compound  space group  theory  result
BaPt3Si  P4mm  r2SCAN  electric field gradient Vzz at Ba -4.24 ×10²¹ V/m²; Ba quadrupolar asymmetry parameter ηQ 0.00; unsigned quadrupole coupling constant (QCC) of Ba 24.2 MHz; highest nuclear quadrupole resonance frequency of barium 12.1 MHz; electric field gradient Vzz at Si -2.03 ×10²¹ V/m²; Si quadrupolar asymmetry parameter ηQ 0.00
hexagonal AlZr4C2S  P-6m2  r2SCAN  electric field gradient Vzz at Al -5.39 ×10²¹ V/m²; Al quadrupolar asymmetry parameter ηQ 0.00; unsigned quadrupole coupling constant (QCC) of Al 19.1 MHz; highest nuclear quadrupole resonance frequency of aluminum 5.73 MHz; electric field gradient Vzz at C 0.31 ×10²¹ V/m²; C quadrupolar asymmetry parameter ηQ 0.00
orthorhombic Ga5Zn3Ba2  Ibam  r2SCAN  electric field gradient Vzz at Ba 3.98 ×10²¹ V/m²; Ba quadrupolar asymmetry parameter ηQ 0.05; unsigned quadrupole coupling constant (QCC) of Ba 22.7 MHz; highest nuclear quadrupole resonance frequency of barium 11.4 MHz
hexagonal Zr6Hf2Mg  P-6m2  r2SCAN  electric field gradient Vzz at Mg -2.28 ×10²¹ V/m²; Mg quadrupolar asymmetry parameter ηQ 0.00; unsigned quadrupole coupling constant (QCC) of Mg 11.0 MHz; highest nuclear quadrupole resonance frequency of magnesium 3.29 MHz; electric field gradient Vzz at Hf 12.2 ×10²¹ V/m²; Hf quadrupolar asymmetry parameter ηQ 0.00
monoclinic ordered RhGe0.5Si0.5  P2_1/m  r2SCAN  electric field gradient Vzz at Ge -8.65 ×10²¹ V/m²; Ge quadrupolar asymmetry parameter ηQ 0.50; unsigned quadrupole coupling constant (QCC) of Ge 41.0 MHz; highest nuclear quadrupole resonance frequency of germanium 6.69 MHz; electric field gradient Vzz at Si -3.30 ×10²¹ V/m²; Si quadrupolar asymmetry parameter ηQ 0.39
cubic ordered InAs0.25P0.75  P-43m  r²SCAN+rVV10  electric field gradient Vzz at In 0.68 ×10²¹ V/m²; In quadrupolar asymmetry parameter ηQ 0.00; unsigned quadrupole coupling constant (QCC) of In 12.7 MHz; highest nuclear quadrupole resonance frequency of indium 2.12 MHz; electric field gradient Vzz at As 0.00 ×10²¹ V/m²; electric field gradient Vzz at P 0.60 ×10²¹ V/m²
tetragonal TaThLaN4  I4mm  r2SCAN  electric field gradient Vzz at La -14.2 ×10²¹ V/m²; La quadrupolar asymmetry parameter ηQ 0.00; unsigned quadrupole coupling constant (QCC) of La 70.9 MHz; highest nuclear quadrupole resonance frequency of lanthanum 15.2 MHz; electric field gradient Vzz at Th -26.7 ×10²¹ V/m²; Th quadrupolar asymmetry parameter ηQ 0.00
rhombohedral ZnAuPdBa  R3m  r2SCAN  electric field gradient Vzz at Ba -12.1 ×10²¹ V/m²; Ba quadrupolar asymmetry parameter ηQ 0.00; unsigned quadrupole coupling constant (QCC) of Ba 69.1 MHz; highest nuclear quadrupole resonance frequency of barium 34.5 MHz; electric field gradient Vzz at Pd 6.87 ×10²¹ V/m²; Pd quadrupolar asymmetry parameter ηQ 0.00
Ir2GeAs  Pmc21  r2SCAN  electric field gradient Vzz at Ge 10.2 ×10²¹ V/m²; Ge quadrupolar asymmetry parameter ηQ 0.87; unsigned quadrupole coupling constant (QCC) of Ge 48.5 MHz; highest nuclear quadrupole resonance frequency of germanium 7.56 MHz; electric field gradient Vzz at As -9.79 ×10²¹ V/m²; As quadrupolar asymmetry parameter ηQ 0.94
tetragonal Sc2Gd2Si2C  I4/mmm  r2SCAN  electric field gradient Vzz at Gd -16.3 ×10²¹ V/m²; Gd quadrupolar asymmetry parameter ηQ 0.01; unsigned quadrupole coupling constant (QCC) of Gd 502 MHz; highest nuclear quadrupole resonance frequency of gadolinium 251 MHz; electric field gradient Vzz at Sc -11.4 ×10²¹ V/m²; Sc quadrupolar asymmetry parameter ηQ 0.00
cubic BiPtSb  P2_13  r2SCAN  electric field gradient Vzz at Bi 13.6 ×10²¹ V/m²; Bi quadrupolar asymmetry parameter ηQ 0.00; unsigned quadrupole coupling constant (QCC) of Bi 139 MHz; highest nuclear quadrupole resonance frequency of bismuth 23.1 MHz; electric field gradient Vzz at Sb 3.62 ×10²¹ V/m²; Sb quadrupolar asymmetry parameter ηQ 0.00
monoclinic C12H9Br2O4P  Pc  r²SCAN+rVV10  electric field gradient Vzz at P -5.17 ×10²¹ V/m²; P quadrupolar asymmetry parameter ηQ 0.45
monoclinic PbAg2K2F6  C2/m  r2SCAN  electric field gradient Vzz at K -0.88 ×10²¹ V/m²; K quadrupolar asymmetry parameter ηQ 0.40; unsigned quadrupole coupling constant (QCC) of K 1.28 MHz; highest nuclear quadrupole resonance frequency of potassium 0.656 MHz; electric field gradient Vzz at Ag 13.1 ×10²¹ V/m²; Ag quadrupolar asymmetry parameter ηQ 0.85
K3VCl7  Cm  r²SCAN+U+rVV10  electric field gradient Vzz at V 7.87 ×10²¹ V/m²; V quadrupolar asymmetry parameter ηQ 0.90; unsigned quadrupole coupling constant (QCC) of V 9.89 MHz; highest nuclear quadrupole resonance frequency of vanadium 1.93 MHz
baddeleyite (zirconia)  -  r2SCAN  electric field gradient Vzz at Zr 5.54 ×10²¹ V/m²; Zr quadrupolar asymmetry parameter ηQ 0.05; unsigned quadrupole coupling constant (QCC) of Zr 23.6 MHz; highest nuclear quadrupole resonance frequency of zirconium 7.07 MHz
hexagonal AuCsCl2  P6_3/mmc  r²SCAN+rVV10  electric field gradient Vzz at Cs 8.65 ×10²¹ V/m²; Cs quadrupolar asymmetry parameter ηQ 0.00; unsigned quadrupole coupling constant (QCC) of Cs 0.717 MHz; highest nuclear quadrupole resonance frequency of cesium 0.154 MHz; electric field gradient Vzz at Cl 17.6 ×10²¹ V/m²; Cl quadrupolar asymmetry parameter ηQ 0.00
hexagonal ZnCuZr  P6_3/mmc  r2SCAN  electric field gradient Vzz at Zr 4.02 ×10²¹ V/m²; Zr quadrupolar asymmetry parameter ηQ 0.00; unsigned quadrupole coupling constant (QCC) of Zr 17.1 MHz; highest nuclear quadrupole resonance frequency of zirconium 5.13 MHz; electric field gradient Vzz at Cu 4.50 ×10²¹ V/m²; Cu quadrupolar asymmetry parameter ηQ 0.00
bartelkeite (PbFeGe3O7(OH)2·H2O)  -  r²SCAN+U  electric field gradient Vzz at Pb 9.24 ×10²¹ V/m²; Pb quadrupolar asymmetry parameter ηQ 0.27; electric field gradient Vzz at Fe 13.8 ×10²¹ V/m²; Fe quadrupolar asymmetry parameter ηQ 0.39
HfPd9Bi2  P4/mmm  r2SCAN  electric field gradient Vzz at Hf 1.74 ×10²¹ V/m²; Hf quadrupolar asymmetry parameter ηQ 0.00; unsigned quadrupole coupling constant (QCC) of Hf 142 MHz; highest nuclear quadrupole resonance frequency of hafnium 30.3 MHz; electric field gradient Vzz at Bi 6.18 ×10²¹ V/m²; Bi quadrupolar asymmetry parameter ηQ 0.00
CaCN2  Pnma  r2SCAN  electric field gradient Vzz at Ca -1.11 ×10²¹ V/m²; Ca quadrupolar asymmetry parameter ηQ 0.98; unsigned quadrupole coupling constant (QCC) of Ca 1.09 MHz; highest nuclear quadrupole resonance frequency of calcium 0.210 MHz; electric field gradient Vzz at C -4.23 ×10²¹ V/m²; C quadrupolar asymmetry parameter ηQ 0.01
tetragonal Ag3MgSr2Sb4  P-4m2  r²SCAN+rVV10  electric field gradient Vzz at Sr 1.48 ×10²¹ V/m²; Sr quadrupolar asymmetry parameter ηQ 0.02; unsigned quadrupole coupling constant (QCC) of Sr 10.9 MHz; highest nuclear quadrupole resonance frequency of strontium 1.82 MHz; electric field gradient Vzz at Mg -0.34 ×10²¹ V/m²; Mg quadrupolar asymmetry parameter ηQ 0.00
Ti3V3N  Fd-3m  r2SCAN  electric field gradient Vzz at Ti -3.35 ×10²¹ V/m²; Ti quadrupolar asymmetry parameter ηQ 0.41; unsigned quadrupole coupling constant (QCC) of Ti 20.0 MHz; highest nuclear quadrupole resonance frequency of titanium 4.22 MHz; electric field gradient Vzz at N 0.19 ×10²¹ V/m²; N quadrupolar asymmetry parameter ηQ 0.00
orthorhombic Y3SrS4  Cmmm  r2SCAN  electric field gradient Vzz at Sr 0.80 ×10²¹ V/m²; Sr quadrupolar asymmetry parameter ηQ 0.76; unsigned quadrupole coupling constant (QCC) of Sr 5.88 MHz; highest nuclear quadrupole resonance frequency of strontium 0.933 MHz
tetragonal SnAl2Rb2Si  P4mm  r2SCAN  electric field gradient Vzz at Si -2.00 ×10²¹ V/m²; Si quadrupolar asymmetry parameter ηQ 0.00
SrMg2Ag4Zn  R-3m  r2SCAN  electric field gradient Vzz at Sr -1.83 ×10²¹ V/m²; Sr quadrupolar asymmetry parameter ηQ 0.00; unsigned quadrupole coupling constant (QCC) of Sr 13.5 MHz; highest nuclear quadrupole resonance frequency of strontium 2.24 MHz; electric field gradient Vzz at Mg 1.10 ×10²¹ V/m²; Mg quadrupolar asymmetry parameter ηQ 0.00
orthorhombic BiYbGeO5  Pbca  r2SCAN  electric field gradient Vzz at Bi -51.0 ×10²¹ V/m²; Bi quadrupolar asymmetry parameter ηQ 0.11; unsigned quadrupole coupling constant (QCC) of Bi 520 MHz; highest nuclear quadrupole resonance frequency of bismuth 86.7 MHz; electric field gradient Vzz at Ge -3.85 ×10²¹ V/m²; Ge quadrupolar asymmetry parameter ηQ 0.82
orthorhombic Sn2NaCl5  Pnnm  r²SCAN+rVV10  electric field gradient Vzz at Na -0.25 ×10²¹ V/m²; Na quadrupolar asymmetry parameter ηQ 0.42; unsigned quadrupole coupling constant (QCC) of Na 0.638 MHz; highest nuclear quadrupole resonance frequency of sodium 0.328 MHz
cubic IrPTe  P2_13  r2SCAN  electric field gradient Vzz at P 7.49 ×10²¹ V/m²; P quadrupolar asymmetry parameter ηQ 0.00; electric field gradient Vzz at Te 19.8 ×10²¹ V/m²; Te quadrupolar asymmetry parameter ηQ 0.00
monoclinic ZnHf2Sb  P2_1/m  r2SCAN  electric field gradient Vzz at Zn -4.08 ×10²¹ V/m²; Zn quadrupolar asymmetry parameter ηQ 0.16; unsigned quadrupole coupling constant (QCC) of Zn 12.0 MHz; highest nuclear quadrupole resonance frequency of zinc 3.59 MHz; electric field gradient Vzz at Sb -4.73 ×10²¹ V/m²; Sb quadrupolar asymmetry parameter ηQ 0.85
monoclinic Pd3MgB  C2  r2SCAN  electric field gradient Vzz at B 0.62 ×10²¹ V/m²; B quadrupolar asymmetry parameter ηQ 0.76; unsigned quadrupole coupling constant (QCC) of B 0.606 MHz; highest nuclear quadrupole resonance frequency of boron 0.331 MHz
trigonal ScHgCsBr6  P312  r²SCAN+rVV10  electric field gradient Vzz at Cs -5.23 ×10²¹ V/m²; Cs quadrupolar asymmetry parameter ηQ 0.00; unsigned quadrupole coupling constant (QCC) of Cs 0.434 MHz; highest nuclear quadrupole resonance frequency of cesium 0.093 MHz; electric field gradient Vzz at Sc -0.38 ×10²¹ V/m²; Sc quadrupolar asymmetry parameter ηQ 0.00
tetragonal WRb2Br2F4  I4/mmm  r²SCAN+U+rVV10  electric field gradient Vzz at Rb 4.17 ×10²¹ V/m²; Rb quadrupolar asymmetry parameter ηQ 0.00; unsigned quadrupole coupling constant (QCC) of Rb 13.4 MHz; highest nuclear quadrupole resonance frequency of rubidium 6.72 MHz; electric field gradient Vzz at W -5.14 ×10²¹ V/m²; W quadrupolar asymmetry parameter ηQ 0.00